First-principles data

| Formula | Symmetry | Functional | Result |
|---|---|---|---|
| Ca3Ni2Al7 | R-3m | DFT (r2SCAN) | unscreened intraband plasma energy 4.25 eV; minimum Drude plasma frequency over polarization directions 3.75 eV; lowest bulk plasmon energy 13.98 eV; localized surface plasmon resonance quality factor −ε1/ε2 at 633 nm 0.15; total solar absorptance of an opaque surface 37 %; T_vis of a 10 nm film 29 % |
| Ca2Pd4Ga3Ge | P-4m2 | DFT (r2SCAN) | unscreened intraband plasma energy 4.66 eV; minimum Drude plasma frequency over polarization directions 3.81 eV; lowest bulk plasmon energy 12.88 eV; localized surface plasmon resonance quality factor −ε1/ε2 at 633 nm 1.3; total solar absorptance of an opaque surface 28 %; T_vis of a 10 nm film 38 % |
| LaY5Cu4 | P4/mmm | DFT (r2SCAN) | unscreened intraband plasma energy 4.04 eV; minimum Drude plasma frequency over polarization directions 2.81 eV; lowest bulk plasmon energy 11.81 eV; localized surface plasmon resonance quality factor −ε1/ε2 at 633 nm 0.53; total solar absorptance of an opaque surface 37 %; T_vis of a 10 nm film 39 % |
| La2Rh2Ag | Immm | DFT (r2SCAN) | unscreened intraband plasma energy 3.69 eV; minimum Drude plasma frequency over polarization directions 3.32 eV; lowest bulk plasmon energy 10.57 eV; total solar absorptance of an opaque surface 47 %; T_vis of a 10 nm film 26 %; width of the hyperbolic region 0.00 eV |
| Ca8Au2In | C2/m | DFT (r2SCAN) | unscreened intraband plasma energy 2.29 eV; minimum Drude plasma frequency over polarization directions 2.15 eV; lowest bulk plasmon energy 10.24 eV; localized surface plasmon resonance quality factor −ε1/ε2 at 633 nm 0.81; total solar absorptance of an opaque surface 35 %; T_vis of a 10 nm film 43 % |
| SrPdIn2Ge | I4mm | DFT (r2SCAN) | unscreened intraband plasma energy 5.04 eV; minimum Drude plasma frequency over polarization directions 4.89 eV; lowest bulk plasmon energy 12.27 eV; total solar absorptance of an opaque surface 44 %; T_vis of a 10 nm film 16 %; width of the hyperbolic region 0.00 eV |
| AuRhSnSe3 | Cmcm | DFT (r2SCAN) | unscreened intraband plasma energy 1.89 eV; minimum Drude plasma frequency over polarization directions 1.39 eV; lowest bulk plasmon energy 16.83 eV; total solar absorptance of an opaque surface 54 %; T_vis of a 10 nm film 31 %; width of the hyperbolic region 0.00 eV |
| Ti3CTe | Cmcm | DFT (r2SCAN) | unscreened intraband plasma energy 2.18 eV; minimum Drude plasma frequency over polarization directions 1.59 eV; lowest bulk plasmon energy 18.62 eV; localized surface plasmon resonance quality factor −ε1/ε2 at 633 nm 0.01; total solar absorptance of an opaque surface 46 %; T_vis of a 10 nm film 31 % |
| Ca2Pt2Al3Sn | Cm | DFT (r2SCAN) | unscreened intraband plasma energy 4.39 eV; minimum Drude plasma frequency over polarization directions 3.89 eV; lowest bulk plasmon energy 14.48 eV; total solar absorptance of an opaque surface 43 %; T_vis of a 10 nm film 30 %; width of the hyperbolic region 0.00 eV |
| Ta5Si3B | P63/mcm | DFT (r2SCAN) | unscreened intraband plasma energy 3.71 eV; minimum Drude plasma frequency over polarization directions 3.47 eV; lowest bulk plasmon energy 21.48 eV; total solar absorptance of an opaque surface 41 %; T_vis of a 10 nm film 22 %; width of the hyperbolic region 0.00 eV |
| MgPdP | P-62m | DFT (r2SCAN) | unscreened intraband plasma energy 3.78 eV; minimum Drude plasma frequency over polarization directions 3.26 eV; lowest bulk plasmon energy 1.84 eV; extent of the optically clear region above the plasmon energy 0.00 eV; total solar absorptance of an opaque surface 49 %; T_vis of a 10 nm film 51 % |
| Cr2CoIr | I4/mmm | DFT (r2SCAN) | unscreened intraband plasma energy 3.88 eV; lowest bulk plasmon energy 11.70 eV; total solar absorptance of an opaque surface 36 %; T_vis of a 10 nm film 13 %; average interband ε₂ between 800 and 2500 nm 55 |